First-principles data

| Crystal | Symmetry | experiment | Theory | Remark | Result |
|---|---|---|---|---|---|
| In2BP2As | Cm, #8 | - | r²SCAN | - | ρ_calc 4.965 g/cm3; nearest-neighbor distance averaged over all atoms 2.211 angstrom; cell length a 12.95 angstrom; unit cell dimension b 3.815 angstrom; unit-cell parameter c 5.663 angstrom; lattice parameter β (conventional cell) 115.5 deg |
| HZnOF | Pmn21, #31 | - | HSE | - | ρ_calc 4.577 g/cm3; nearest-neighbor distance averaged over all atoms 1.430 angstrom; cell length a 3.113 angstrom; unit cell dimension b 5.137 angstrom; unit-cell parameter c 4.601 angstrom; mean bond length between the Zn site and its 6 nearest neighbours 2.111 angstrom |
| SnCdSe2 | P3m1, #156 | - | r2SCAN+rVV10 | - | ρ_calc 5.231 g/cm3; nearest-neighbor distance averaged over all atoms 2.664 angstrom; cell length a 4.239 angstrom; unit-cell parameter c 15.88 angstrom; mean bond length between the Cd site and its 3 nearest neighbours 2.540 angstrom |
| V3Cr3RhGa | R3 | - | r²SCAN | doubtful: a missing or small moment may come from starting with too little spin, or none | ρ_calc 7.891 g/cm3 |
| CSe2 | P42/mnm | - | HSE06+D3 | - | ρ_calc 2.649 g/cm3; nearest-neighbor distance averaged over all atoms 1.686 angstrom; cell length a 5.770 angstrom; unit-cell parameter c 6.401 angstrom; d_avg (Se site to first-shell neighbours) 1.686 angstrom |
| PtCu5Ti4 | P3m1 | - | GGA-PBEsol | - | ρ_calc 8.474 g/cm3; nearest-neighbor distance averaged over all atoms 2.625 angstrom; cell length a 2.681 angstrom; unit-cell parameter c 22.16 angstrom; mean bond length between the Ti site and its 12 nearest neighbours 2.751 angstrom |
| ScLuAl2O6 | P-3m1 | - | GGA-PBEsol | - | ρ_calc 5.680 g/cm3; nearest-neighbor distance averaged over all atoms 1.921 angstrom; cell length a 3.293 angstrom; unit-cell parameter c 11.51 angstrom; mean bond length between the Lu site and its 6 nearest neighbours 2.192 angstrom |
| FeGaO3 | P63/mmc, #194 | FeGaO3 (phase not stated): density = 5.53 g/cm³ (Ga(2-x)Fe(x)O3 with x about 1, orthorhombic) | r²SCAN | - | ρ_calc 5.504 g/cm3; nearest-neighbor distance averaged over all atoms 1.951 angstrom; cell length a 3.189 angstrom; unit-cell parameter c 11.89 angstrom; mean bond length between the Fe site and its 6 nearest neighbours 2.085 angstrom |
| Ta2CuCo3Ni2 | Cmmm, #65 | - | r²SCAN | - | ρ_calc 12.47 g/cm3; nearest-neighbor distance averaged over all atoms 2.511 angstrom; cell length a 7.098 angstrom; unit cell dimension b 7.198 angstrom; unit-cell parameter c 3.750 angstrom; mean bond length between the Cu site and its 12 nearest neighbours 2.581 angstrom |
| NbPt2 | Fd-3m, #227 | - | r²SCAN | - | ρ_calc 16.19 g/cm3; nearest-neighbor distance averaged over all atoms 2.746 angstrom; cell length a 7.345 angstrom; mean bond length between the Pt site and its 6 nearest neighbours 2.597 angstrom |
| Ca8Co | Fm-3m, #225 | - | r²SCAN | - | ρ_calc 1.823 g/cm3; nearest-neighbor distance averaged over all atoms 2.979 angstrom; cell length a 11.14 angstrom; mean bond length between the Co site and its 6 nearest neighbours 2.705 angstrom |
| Ti2Co2Cu2PbAl | P-4m2 | - | r²SCAN | - | ρ_calc 8.626 g/cm3; nearest-neighbor distance averaged over all atoms 2.565 angstrom; cell length a 4.215 angstrom; unit-cell parameter c 6.228 angstrom; mean bond length between the Pb site and its 8 nearest neighbours 2.725 angstrom |
| CdHgZn2S4 | Fmm2, #42 | - | HSE | - | ρ_calc 5.229 g/cm3; nearest-neighbor distance averaged over all atoms 2.412 angstrom |
| MnGe4 | Fmmm | - | GGA-PBEsol | - | ρ_calc 6.865 g/cm3; nearest-neighbor distance averaged over all atoms 2.430 angstrom; cell length a 5.565 angstrom; unit cell dimension b 5.569 angstrom; unit-cell parameter c 10.79 angstrom; mean bond length between the Ge site and its 8 nearest neighbours 2.673 angstrom |
| VMoFe | P4/nmm, #129 | - | GGA-PBEsol | - | ρ_calc 8.611 g/cm3; nearest-neighbor distance averaged over all atoms 2.540 angstrom; cell length a 2.994 angstrom; unit-cell parameter c 8.720 angstrom; mean bond length between the Mo site and its 8 nearest neighbours 2.641 angstrom |
| LaNi4Al2 | I4/mmm, #139 | - | r²SCAN | - | ρ_calc 7.055 g/cm3; nearest-neighbor distance averaged over all atoms 2.511 angstrom; cell length a 6.219 angstrom; unit-cell parameter c 5.205 angstrom; mean bond length between the Ni site and its 9 nearest neighbours 2.610 angstrom |
| Rh5AgP | P4/mmm, #123 | - | r²SCAN | - | ρ_calc 10.76 g/cm3; nearest-neighbor distance averaged over all atoms 2.476 angstrom; cell length a 3.891 angstrom; unit-cell parameter c 6.661 angstrom; d_avg (Rh site to first-shell neighbours) 2.608 angstrom |
| ordered GaAs0.5Sb0.5 | Amm2, #38 | - | r²SCAN | - | ρ_calc 5.419 g/cm3; nearest-neighbor distance averaged over all atoms 2.514 angstrom; cell length a 8.368 angstrom; unit cell dimension b 8.355 angstrom; unit-cell parameter c 11.79 angstrom |
| ordered AlSb0.25As0.75 | Amm2, #38 | - | r²SCAN | - | ρ_calc 3.856 g/cm3; nearest-neighbor distance averaged over all atoms 2.486 angstrom; cell length a 4.103 angstrom; unit cell dimension b 8.214 angstrom; unit-cell parameter c 11.62 angstrom; mean bond length between the Sb site and its 4 nearest neighbours 2.603 angstrom |
| TiS2 | P42/mnm, #136 | TiS2 (P-3m1): density = 3.22 g/cm³ (approximate) | r²SCAN | - | ρ_calc 3.159 g/cm3; nearest-neighbor distance averaged over all atoms 2.369 angstrom; cell length a 5.864 angstrom; unit-cell parameter c 3.424 angstrom; mean bond length between the S site and its 3 nearest neighbours 2.416 angstrom |
| InGa3Al4N8 | R3m | - | HSE | - | ρ_calc 4.972 g/cm3; nearest-neighbor distance averaged over all atoms 1.914 angstrom; cell length a 3.172 angstrom; unit-cell parameter c 62.53 angstrom; mean bond length between the N site and its 4 nearest neighbours 1.949 angstrom |
| CuLi2IrH6 | P-3m1, #164 | - | HSE | - | ρ_calc 4.687 g/cm3; nearest-neighbor distance averaged over all atoms 1.785 angstrom; cell length a 4.742 angstrom; unit-cell parameter c 5.016 angstrom; mean bond length between the Cu site and its 6 nearest neighbours 2.003 angstrom |
| Fe7Ge | Fm-3m | - | r²SCAN | - | ρ_calc 7.903 g/cm3; nearest-neighbor distance averaged over all atoms 2.582 angstrom; cell length a 7.304 angstrom; mean bond length between the Fe site and its 12 nearest neighbours 2.582 angstrom |
| BaZrIrAl | F-43m | - | r²SCAN | doubtful | ρ_calc 9.001 g/cm3 |